First-principles data

Compound & Space group & System & measured & Functional & Remark & Result \\
\hline
BaCo2SbAs & I4mm & - & - & hybrid DFT (HSE06) & - & average DOS within approximately ±0.2 eV of the Fermi level 0.406 states/eV per atom; shear modulus (VRH average) 48.39 GPa; modulus of elasticity (Hill average) 119.2 GPa; single-crystal elastic constant C11 154.6 GPa; single-crystal elastic constant C12 35.62 GPa; single-crystal elastic constant C13 52.61 GPa \\
Pt3Cu2 & R-3m & at 12 GPa & - & DFT (r2SCAN) & doubtful: the average over energy may be far from the value at the Fermi level itself, and can even change the other way & average DOS within approximately ±0.2 eV of the Fermi level 0.732 states/eV per atom \\
GaCo2Al & Fm-3m & - & - & PET-OMat-S (machine-learned potential) & without LO-TO splitting & highest Γ-point phonon frequency 324 cm⁻¹ \\
BeMgSe2 & Cm & - & - & DFT (PBEsol) & - & atomic volume 21 Å³ per atom \\
ScNaRb2Cl6 & Fm-3m & - & - & DFT (PBEsol) & - & calculated band gap 3.9 eV \\
PtHf2S3Se3 & P3m1 & - & - & r2SCAN+rVV10 & - & directionally averaged hole effective mass (harmonic mean) 0.274 m0; shear modulus (VRH average) 29.60 GPa; modulus of elasticity (Hill average) 71.68 GPa; single-crystal elastic constant C11 156.1 GPa; single-crystal elastic constant C12 34.14 GPa \\
Ga5P4As & Imm2 & - & - & PBEsol+D3(BJ) & doubtful: it includes the strain energy of another functional's geometry & formation energy per atom -0.3 eV per atom \\
SiGe & R3 & at 2.5 GPa & - & MACE-MPA-0 (machine-learned potential) & - & atomic volume 19 Å³ per atom \\
InB2As3 & Imm2 & - & - & DFT (PBEsol) & - & average DOS within approximately ±0.2 eV of the Fermi level 0.054 states/eV per atom \\
4H-SnS2 & P6_3mc & uniaxial [11-20] strain of -2.4% & unstrained SnS2 (berndtite-4H, P63mc): a = 3.65, c = 11.8 Å; unstrained SnS2 (α): density = 4.5 g/cm³ & r2SCAN+D3(BJ) & - & length of lattice vector a 3.652 Å; lattice constant c 11.98 Å; crystallographic density D_x 4.456 g/cm³; mean nearest-neighbour distance 2.549 Å; min. S–1NN distance 2.548 Å; distance from sulfur to the furthest atom in its first coordination sphere 2.582 Å \\
Zn3HgSeTe3 & Amm2 & - & - & Stillinger-Weber (force field) & without LO-TO splitting & highest Γ-point phonon frequency 298 cm⁻¹ \\
Ge3S2Se4 & P-3m1 & - & - & hybrid DFT (HSE06) & doubtful & calculated band gap 0.3 eV \\
rhombohedral SnTe & - & - & SnTe (cubic, Fm-3m): bulk modulus = 44.7 GPa (single crystal, 150 K, from single-crystal elastic constants) & PET-OMAD-S (machine-learned potential) & - & K_0 43 GPa \\
Nb5TaN10 & Cm & - & - & DFT (r2SCAN) & - & mean interatomic distance between tantalum and its 6 nearest neighbouring atoms 2.086 Å; mean interatomic distance between niobium and its 6 nearest neighbouring atoms 2.091 Å \\
ZnAuPd & I4mm & - & - & MS-PBEl & - & calculated band gap 0.0 eV \\
3R-MoS2 & - & +3.6% shear, axes [1-100] and [0001] & - & HSE06+D3 & - & calculated band gap 1.6 eV \\
NiIrLa & Imma & - & - & DFT (r2SCAN) & - & ρ(300 K) 40 μΩ·cm \\
SnAl2Pd9 & P-3m1 & - & - & DFT (PBEsol) & - & average DOS within approximately ±0.4 eV of the Fermi level 0.683 states/eV per atom; shear modulus (VRH average) 59.22 GPa; modulus of elasticity (Hill average) 160.7 GPa; frequency of the highest optical mode at Γ in the computed cell 238.0 cm⁻¹; Hill-averaged Poisson ratio 0.357; longitudinal wave velocity of the polycrystalline aggregate 5.011 km/s \\
ZrNb2WP4 & Pmm2 & - & - & PET-OMat-S (machine-learned potential) & without LO-TO splitting & highest Γ-point phonon frequency 395 cm⁻¹ \\
CsClF2 & Pnnm & - & - & r2SCAN+D3(BJ)-ATM & doubtful & m_e* 3.41 m0 \\
Al4NP3 & Amm2 & - & - & DFT (r2SCAN) & - & min. optical phonon freq. at Γ (imag. as negative) 110.9 cm⁻¹ \\
Cs2SrZn2Se2S2 & C2/m & - & - & HSE12 & - & calculated band gap 3.6 eV \\
HfVSi2O7 & C2 & - & - & PBEsol+SOC & - & calculated band gap 1.1 eV \\
CdP2O6 & P-31m & - & - & DFT (LDA) & - & m_e* 0.38 m0 \\
Pt5YAs & P4/mmm & - & - & DFT (PBEsol) & - & formation energy per atom -0.7 eV per atom \\
ZnAu2SiTe4 & I-4 & - & - & DFT (PBEsol) & - & formation energy per atom -0.1 eV per atom \\
Co4Sb3AsS4 & P1 & - & - & r2SCAN+rVV10 & doubtful & directionally averaged hole effective mass (harmonic mean) 0.532 m0 \\
Pb4Bi2O & I4/mmm & - & - & DFT (r2SCAN) & - & average DOS within approximately ±0.2 eV of the Fermi level 0.190 states/eV per atom \\
GaAuCuCa2 & Cm & - & - & r2SCAN+D4+SOC & - & atomic volume 21 Å³ per atom \\
HfSe2I2 & C2/m & - & - & HSE06+D3 & - & mean distance d_avg of the 8 nearest atoms from the Hf site 2.843 Å \\
Lu3C2 & P-3m1 & - & - & DFT (PBEsol) & - & average DOS within approximately ±0.2 eV of the Fermi level 0.555 states/eV per atom; shear modulus (VRH average) 36.02 GPa; modulus of elasticity (Hill average) 90.63 GPa; single-crystal elastic constant C11 189.1 GPa; single-crystal elastic constant C12 48.01 GPa; single-crystal elastic constant C13 16.36 GPa \\
Cd2PbSe2S & Cm & - & - & DFT (r2SCAN) & - & formation energy per atom -0.7 eV per atom \\